| Compound | Space group | System | Functional | Remark | ¹⁹⁷Au principal hyperfine coupling constant of smallest magnitude [MHz] | ¹⁹⁷Au principal hyperfine coupling constant of intermediate magnitude [MHz] | ¹⁹⁷Au principal hyperfine coupling constant of largest magnitude [MHz] | Core-polarization part of the isotropic ¹⁹⁷Au hyperfine coupling [MHz] |
|---|---|---|---|---|---|---|---|---|
| α-quartz SiO2 | P3221 | interstitial Au, charge 0, spin 1/2, about C1 symmetry, nucleus: Au with 4 O at 2.33 to 2.65 Å and 1 Si at 2.42 Å, part of the defect and with the most spin | HSE06 | transition-metal guests' couplings missed their lab check; this charge is never the stable one | 2309 | 2312 | 2317 | 15.4 |